With DFT-LDA, we obtain for Cs3PSeS2 (Cc) an electron effective mass of 0.67 m_e.

With GGA-PBEsol, we obtain for Cr4Zn2CS (P-3m1) (remark: not the ground state) a bulk modulus of 171 GPa.